Calculated properties

1. orthorhombic SnSi3CGe3 (Pmm2, orthorhombic), neutral antisite tin on the silicon sublattice (next to 2 C), 32-site supercell, all Δμ = 0 relative to the elemental phases: GGA-PBEsol formation enthalpy 0.18 eV
2. monoclinic Hf4ZrC5 (C2/m, monoclinic), neutral carbon vacancy (next to 6 Hf), 30-site supercell, all Δμ = 0 relative to the elemental phases: r2SCAN meta-GGA formation enthalpy 1.56 eV